Simulation summary

Formula & Space group & System & Method & Remark & Result \\
\hline
Ge$_4$Se$_3$S & P-1 & point defect Pt$_\text{i}$, an ordered alloy & r2SCAN+rVV10 with HSE06 band edges & a lower state may be missing & zero-phonon line energy E$_{ZPL}$ for capture of an electron by the defect with charge +2 1.08 eV; reorganization energy for electron capture by the q = +2 defect 0.46 eV; average vibrational quantum for electron capture by a centre of charge +2 14 meV; HR factor S, lower limit (e⁻ capture, charge state +2) 32.9; classical electron capture barrier for charge state +2 0.20 eV; emission linewidth at 300 K for electron capture by the +2 charge state 0.37 eV \\
intermediate in the gas-phase ligand-exchange reaction Rh(CH$_2$CHCH$_2$)(CO)$_2$ + GeH$_4$ → RhH(CO)$_2$ + GeH$_3$CH$_2$CHCH$_2$ & - & singlet, whose only reacting bonds are the old Rh-C and the new Rh-H & ωB97X-D3(BJ) & - & distance between the Ge and C atoms that become bonded in the reaction 3.28 Å; Mayer bond order of the Ge–C bond formed in the reaction 0.07 \\
SnF$_4$ (bulk) & I4/mmm & etch reaction SnF4(s) + 4 H2(g) → SnH4(g) + 4 HF(g) & HSE06-D3(BJ)//r2SCAN+rVV10 & only r2SCAN+rVV10 has a lab check's verdict & overall energy of reaction per atom etched 2.55 eV \\
bare Mo(110) & - & band of the C-C stretch of CH3 bonded to C (mixed with the rock of CH3 bonded to C; O-C stretch of CH bonded to two C and O; the lower in wavenumber of 2 such; one mode per cell) at the reacting site after the step AlMe2(OiPr) → AlMe(OiPr)* + Me*, 1.1 nm² cell & PBEsol & not checked against measurements; the product may have lower forms & I$_{IR}$ per cell (E ⊥ surface) 4.2 km/mol \\
NiAl & Pm-3m & K on Ni's site & r²SCAN & not checked against measurements; may not be converged with the cell's size & dissolution energy of K with elemental bulk K and Ni as reference states 7.05 eV \\
MgO & Fm-3m & point defect Re$_\text{Mg}$, net spin 1 μB at charge 0 and 0 μB at charge -1 & r²SCAN & this method missed its lab check & (−/0) defect level above the top of the valence band 4.75 eV; (−/0) defect level below the bottom of the conduction band 0.94 eV \\
monoclinic HfO$_2$ & - & Nb$_\text{Hf}$–F$_\text{O}$, charge 0, spin 1, on the O site with 3 Hf at a mean 2.08 Å, about C1 symmetry, nucleus: Hf with 7 O at 2.05 to 2.26 Å, 3.35 Å from the atom with the most spin & PBEsol on HSE06 geometries & - & atomic spin population (Voronoi partitioning) 0.015 electrons \\
amorphous In-Ga-Zn oxide (In:Ga:Zn = 3:2:1) & - & O atom (bonded to 1 Ga and 2 Zn; 3.37 Å from the defect) at an O vacancy (charge +2; the missing O was bonded to 2 In, 1 Ga and 1 Zn; nearest metals In at 2.4 Å, In at 2.5 Å, Ga at 2.6 Å, Zn at 2.9 Å and Zn at 3.0 Å) & LAK on r2SCAN geometries & such values missed their lab check; a learned potential made the glass & ¹⁷O C_Q 4.70 MHz \\
HfZrO4 & Pc & interstitial O, net spin 1 μB at charge -1 and 0 μB at charge -2 & HISS & one charge is never the lowest (negative U); such values missed their lab check & Franck–Condon relaxation energy in charge state -1 after a vertical transition from charge state -2 1.68 eV; Huang–Rhys factor for lattice relaxation after the charge-state change -2 → -1, evaluated in charge state -1 47; ħΩ (charge -1, -1/-2 configuration coordinate) 32 meV; Franck–Condon relaxation energy in charge state -2 after a vertical transition from charge state -1 2.02 eV; Huang–Rhys factor for lattice relaxation after the charge-state change -1 → -2, evaluated in charge state -2 50; ħΩ (charge -2, -1/-2 configuration coordinate) 37 meV \\
interstitial O atom in the vicinity of the a-Hf$_{0.5}$Zr$_{0.5}$O$_2$/a-SiO$_2$ interface & - & 4.0 Å into the amorphous Hf0.5Zr0.5O2 from interface 1, bonded to 3 Hf + 1 O at charge +2, bonded to 1 Hf + 1 Si at charge -2 & HSE06 & one site in one model; a metastable level; the glass itself may hold the carrier; includes a wider rearrangement of the stack; not converged with the cell's size; its depth differs with its charge; this method missed its lab check; includes rebonding & vertical charge transition level above the VBM of amorphous Hf$_{0.5}$Zr$_{0.5}$O$_2$ (charge -1 → -2) 2.92 eV; reorganization energy in the final charge state, q = -1 → -2 1.97 eV; ΔQ between the relaxed geometries of charge states -1 and -2 16.5 amu^½ Å \\
shorted metal/AlN/metal structure ((0001)-oriented wurtzite film, Ru(0001) electrodes) & - & 16 cation planes thick, hcp Ru strained to fit the film, abrupt single-domain model, planes counted from the interface that the polarization points away from & r2SCAN+rVV10 & not checked against measurements & average cation charge from Bader analysis in cation layer 13 2.40 e; average cation charge from Bader analysis in cation layer 14 2.40 e; average cation charge from Bader analysis in cation layer 15 2.40 e; average cation charge from Bader analysis in cation layer 16 2.28 e \\
uncovered (111) face of copper & - & N atom (bonded to H and 2 C, and to Cu of the surface) of intact adsorbed HNEt2, coverage 1.14 per nm² & r2SCAN ΔSCF on r2SCAN+rVV10 geometries & its lab check passed, but had no case like this & binding energy of the N 1s photoemission line (zero at the Fermi level, calibrated using one measured line) 399.54 eV \\